DFT results

[r²SCAN with HSE06 band edges] Mo₃Ga contact to N-terminated diamond(110) (remark: this method failed its lab check): electron barrier height = 2.52 eV, hole barrier height = 2.78 eV
[r²SCAN] Sn substituting for Si at the TiSi(101)/Si(001) interface, sheet concentration of 1.69×10¹⁴ atoms/cm² (remark: an idealized interface; this method failed its lab check): Schottky barrier height for electrons, φBn = 0.40 eV, Schottky barrier height for holes = 0.38 eV
[r²SCAN+rVV10 with HSE06 band edges] Chevrel-phase Mo₃Te₄(101̄1)/rhombohedral ZnPtF₆(011̄2) stack (remark: this method failed a lab check: a barrier's change between two metals on one substrate): electron barrier height = 0.71 eV, hole barrier height = 3.56 eV
[r²SCAN+rVV10 with HSE06 band edges] Rh(110)/Sb₂Te₃ monolayer contact (remark: the sheet didn't stay whole; this method failed a lab check: a barrier's change between two contacts, against spectra): electron barrier height = -0.132 eV, hole barrier height = 0.866 eV
[r²SCAN with HSE06 band edges] NiGa contact to GaN(101̄0) (remark: this method failed its lab check): electron barrier height = 1.06 eV, hole barrier height = 2.10 eV
[r²SCAN with HSE06 band edges] Pt₃Ga contact to SiGe(001) (remark: this method failed its lab check): electron barrier height = 0.68 eV, hole barrier height = 0.36 eV
[r²SCAN with HSE06 band edges] TiRe contact to AlGaAs₂(001) (remark: this method failed its lab check): electron barrier height = 1.00 eV, hole barrier height = 0.74 eV
[r²SCAN with hybrid band edges] amorphous Sr0.8Si0.2O1.2 on InP (remark: a learned potential made the glass; this method failed its lab check): conduction band offset (Sr₀.₈Si₀.₂O₁.₂ relative to InP) = 2.122 eV, valence band offset (InP relative to Sr₀.₈Si₀.₂O₁.₂) = 1.636 eV
[r²SCAN with HSE06 band edges] Ru on O-terminated diamond(110) (remark: this method failed its lab check): electron barrier height = 3.51 eV, hole barrier height = 1.78 eV
[r²SCAN with hybrid band edges] amorphous AlLuO3 on 4H-SiC (remark: a learned potential made the glass; this method failed a lab check: barrier for electrons): conduction band offset (AlLuO₃ relative to 4H-SiC) = 0.771 eV
[r²SCAN+rVV10 with HSE06 band edges] fcc Cu(111)/α-BiTaO₄(110) stack (remark: this method failed a lab check: a barrier's change between two metals on one substrate): electron barrier height = 1.34 eV, hole barrier height = 2.88 eV
[r²SCAN with HSE06 band edges] Er₃Si₅ contact to Si(001), with B segregation (remark: this method failed its lab check; 4f levels left out): electron barrier height = 0.14 eV, hole barrier height = 0.98 eV
[r²SCAN with HSE06 band edges] PtSi on InAs(001) (remark: this method failed a lab check: a barrier's change between two contacts on one III–V crystal; this method failed a lab check: a barrier's change between two nitrides or other such compounds on Si or Ge): electron barrier height = -0.38 eV, hole barrier height = 0.63 eV
[r²SCAN+rVV10 with HSE06 band edges] P-3m1 NiTe2(0001) on F-43m CdS(110) (remark: this method failed a lab check: a barrier's change between two metals on one substrate): electron barrier height = 0.58 eV, hole barrier height = 1.53 eV
[r²SCAN+rVV10 with HSE06 band edges] Sn(100) coating on rutile-type SiO₂(110): electron barrier height = 3.31 eV
[r²SCAN+rVV10 with HSE06 band edges] bcc Cs(100)/tetragonal Cu₂CdSiTe₄(001) stack (remark: this method failed a lab check: a barrier's change between two metals on one substrate): electron barrier height = 1.00 eV, hole barrier height = 0.14 eV
[r²SCAN with hybrid band edges] interface between a-SiZnO₃ and GaN (remark: a learned potential made the glass; this method failed a lab check: barrier for electrons): conduction band offset (SiZnO₃ relative to GaN) = 1.745 eV
[r²SCAN with hybrid band edges] interface between a-Ti₀.₈Nb₀.₂O₂.₁ and SiGe₃ (remark: a learned potential made the glass; this method failed its lab check): conduction band offset (Ti₀.₈Nb₀.₂O₂.₁ relative to SiGe₃) = 0.629 eV, valence band offset (SiGe₃ relative to Ti₀.₈Nb₀.₂O₂.₁) = 3.224 eV
[r²SCAN+rVV10 with HSE06 band edges] cubic BaNbO₃(100)/rhombohedral Ba₂NF(101̄4) stack (remark: this method failed a lab check: a barrier's change between two metals on one substrate): electron barrier height = 0.00 eV, hole barrier height = 1.84 eV
[r²SCAN with HSE06 band edges] PdH contact to Ge(111) (remark: this method failed its lab check): electron barrier height = 0.60 eV, hole barrier height = 0.05 eV
[r²SCAN+rVV10 with HSE06 band edges] fluorite-type NiSi₂(110)/tetragonal WO₃(001) stack (remark: this method failed a lab check: a barrier's change between two metals on one substrate): electron barrier height = -0.83 eV, hole barrier height = 2.50 eV
[r²SCAN+rVV10 with HSE06 band edges] Ba(110) on Sr-ended SrHfO3(101) (orthorhombic perovskite structure): electron barrier height = 1.13 eV
[r²SCAN+rVV10 with HSE06 band edges] CuAu(101) coating on AlN(101̄0): electron barrier height = 3.31 eV
[r²SCAN+rVV10 with HSE06 band edges] Ni(001) coating on LiF(001): electron barrier height = 6.11 eV